{"compound": "Mg2FeGa3", "space_group": "P63/mmc", "method": "r²SCAN", "remark": "doubtful", "lowest optical phonon at the zone centre (negative if imaginary) [cm⁻¹]": 64.96}
{"compound": "Co4PtNi4", "space_group": "I4/mmm", "method": "EAM (force field)", "lowest optical phonon at the zone centre (negative if imaginary) [cm⁻¹]": 122.0}
{"compound": "Mg5Au4Ge", "space_group": "P4/mmm", "method": "GGA-PBEsol", "lowest optical phonon at the zone centre (negative if imaginary) [cm⁻¹]": 35.01}
{"compound": "antimony(III) telluride", "space_group": "Fdd2", "method": "GGA-PBEsol", "lowest optical phonon at the zone centre (negative if imaginary) [cm⁻¹]": 39.80}
{"compound": "CaAuInGa", "space_group": "C2/m", "method": "PET-OMat-S (machine-learned potential)", "lowest optical phonon at the zone centre (negative if imaginary) [cm⁻¹]": 56.80}
{"compound": "LaHfNbN3", "space_group": "P21/m", "method": "SevenNet-l3i5 (machine-learned potential)", "lowest optical phonon at the zone centre (negative if imaginary) [cm⁻¹]": 84.45}
{"compound": "Ca2GeS4", "space_group": "Fddd", "method": "MACE-MPA-0 (machine-learned potential)", "lowest optical phonon at the zone centre (negative if imaginary) [cm⁻¹]": 67.37}
{"compound": "Fe2GeO5", "space_group": "Cmcm", "method": "rigid-ion Morse (force field)", "lowest optical phonon at the zone centre (negative if imaginary) [cm⁻¹]": 99.56}
{"compound": "Cs2Al2P2S", "space_group": "C2/m", "method": "GGA-PBEsol", "lowest optical phonon at the zone centre (negative if imaginary) [cm⁻¹]": 51.95}
{"compound": "La2ZnSi", "space_group": "P21/m", "method": "GGA-PBEsol", "lowest optical phonon at the zone centre (negative if imaginary) [cm⁻¹]": 64.36}
{"compound": "Ni2SeTe2", "space_group": "P-1", "method": "PET-OMat-S (machine-learned potential)", "lowest optical phonon at the zone centre (negative if imaginary) [cm⁻¹]": 41.41}
{"compound": "MgMnBi2S4Br2", "space_group": "C2/m", "method": "GGA-PBEsol", "remark": "not the ground state", "lowest optical phonon at the zone centre (negative if imaginary) [cm⁻¹]": 41.58}
{"compound": "WMo2Ge4Si2", "space_group": "Fmm2", "method": "GGA-PBEsol", "lowest optical phonon at the zone centre (negative if imaginary) [cm⁻¹]": 117.2}
{"compound": "NaPbIrH6", "space_group": "F-43m", "method": "GGA-PBEsol", "lowest optical phonon at the zone centre (negative if imaginary) [cm⁻¹]": 66.50}
{"compound": "CaCoPdGe2", "space_group": "I-4m2", "method": "GGA-PBEsol", "lowest optical phonon at the zone centre (negative if imaginary) [cm⁻¹]": 111.9}
{"compound": "Nb2Mo3", "space_group": "R-3m", "method": "GGA-PBEsol", "lowest optical phonon at the zone centre (negative if imaginary) [cm⁻¹]": 199.3}
{"compound": "Mg3Y3IrPt2", "space_group": "P-62m", "method": "GGA-PBEsol", "lowest optical phonon at the zone centre (negative if imaginary) [cm⁻¹]": 76.60}
{"compound": "BaRh2Zn2", "space_group": "I4/mmm", "method": "PET-OMat-S (machine-learned potential)", "lowest optical phonon at the zone centre (negative if imaginary) [cm⁻¹]": 25.77}
{"compound": "YScPd", "space_group": "Pnma", "method": "MACE-MPA-0 (machine-learned potential)", "lowest optical phonon at the zone centre (negative if imaginary) [cm⁻¹]": 61.85}
{"compound": "Fe3Al2Si", "space_group": "P63/mmc", "method": "GGA-PBEsol", "lowest optical phonon at the zone centre (negative if imaginary) [cm⁻¹]": 118.7}
{"compound": "ZrNiSi", "space_group": "I4/mmm", "method": "GGA-PBEsol", "lowest optical phonon at the zone centre (negative if imaginary) [cm⁻¹]": 152.7}
{"compound": "AgCu3Al3", "space_group": "R3m", "method": "EAM (force field)", "lowest optical phonon at the zone centre (negative if imaginary) [cm⁻¹]": 43.90}
{"compound": "MgCu5", "space_group": "C2/m", "method": "PET-OMAD-S (machine-learned potential)", "lowest optical phonon at the zone centre (negative if imaginary) [cm⁻¹]": 124.5}
{"compound": "Sc2TiRh3", "space_group": "P4/mmm", "method": "GGA-PBEsol", "lowest optical phonon at the zone centre (negative if imaginary) [cm⁻¹]": 89.19}
{"compound": "FrMnBr3", "space_group": "P63/mmc", "method": "GGA-PBEsol", "remark": "not the ground state", "lowest optical phonon at the zone centre (negative if imaginary) [cm⁻¹]": 27.12}
{"compound": "ordered In0.5Al0.5Se", "space_group": "I4/mcm", "method": "GGA-PBEsol", "lowest optical phonon at the zone centre (negative if imaginary) [cm⁻¹]": 27.45}
{"compound": "Nb7Mn6", "space_group": "R-3m", "method": "PET-OMat-S (machine-learned potential)", "lowest optical phonon at the zone centre (negative if imaginary) [cm⁻¹]": 70.76}
{"compound": "Ca2Ir2Ni", "space_group": "Immm", "method": "PET-OMat-S (machine-learned potential)", "lowest optical phonon at the zone centre (negative if imaginary) [cm⁻¹]": 92.17}
{"compound": "La3ZnIn2", "space_group": "P-3m1", "method": "GGA-PBEsol", "lowest optical phonon at the zone centre (negative if imaginary) [cm⁻¹]": 38.04}
{"compound": "Hf2Au3", "space_group": "I4/mmm", "method": "PET-OMat-S (machine-learned potential)", "lowest optical phonon at the zone centre (negative if imaginary) [cm⁻¹]": 29.60}
{"compound": "Li4SrAs2", "space_group": "R-3m", "method": "GGA-PBEsol", "lowest optical phonon at the zone centre (negative if imaginary) [cm⁻¹]": 89.35}
{"compound": "NaCuC2", "space_group": "P4/mmm", "method": "MACE-MPA-0 (machine-learned potential)", "lowest optical phonon at the zone centre (negative if imaginary) [cm⁻¹]": 116.4}